{"compound": "hydroxylated monoclinic HfO2(-111) surface bearing 2.3 terminal OH and 2.3 bridging OH per nm²", "system": "reaction O-H* + O-SiH3* → (O)2SiH2* + H2 (later ligand exchange; following O-H* + SiH3(NiPr2) → O-SiH3* + HNiPr2; the grafted Si is bonded to two O of the surface), periodic cell with a 1.31 nm² cross section", "method": "r2SCAN+rVV10", "remark": "the saddle covers only a later part of the step", "H–H separation in the transition state (bond formed in the reaction) [Å]": 0.93, "TS bond length of the scissile O-H bond [Å]": 1.31, "TS bond length of the scissile Si-H bond [Å]": 2.58, "TS bond length of the scissile Hf-H bond [Å]": 4.53, "TS imaginary frequency (lower bound) [cm^-1]": 581}
{"compound": "beta-gallia", "system": "complex of nitrogen incorporated on the oxygen sublattice and an oxygen-site vacancy, at O sites with 4 Ga neighbors (average 2.01 Å) and 4 Ga neighbors (average 2.01 Å), spin moment 1 μB in the +2 charge state and 0 μB in the +1 charge state, with the +2 charge state in a metastable structure", "method": "DFT (r2SCAN)", "remark": "such energies were too low in their lab check", "vertical photoluminescence energy for electron capture at charge +2 [eV]": 1.31}
{"compound": "titanium occupying one tungsten site in a single layer of 2H-WS2 in vacuum with both in-plane lattice constants reduced by 2%", "method": "rev-vdW-DF2", "remark": "depends on the cell's size; such values missed their lab check", "donor level (0/+1) above Ev [eV]": -0.23, "donor level (0/+1) below Ec [eV]": 2.10, "vacuum-referenced (+1/0) charge transition level [eV]": -6.07}
{"compound": "clean β-Mo2N-structure W2N(001), tetragonal phase", "system": "ordered monolayer of the amine C4H11N (R-NH2 → RNH2*, R = butyl), molecules packed at 5.46 per nm², 1 to a cell", "method": "BEEF-vdW on rev-vdW-DF2 geometries", "remark": "not checked against measurements", "work function Φ of the uncoated substrate [eV]": 4.18}